Computed values

Cd4Hg2S3Te2Se (Cm) by LDA (remark: doubtful: it includes the strain energy of another functional's geometry) -> mixing energy relative to Cd4Hg2S3Te3 and Cd4Hg2S3Se3 in the Cm structure 8.509 meV/atom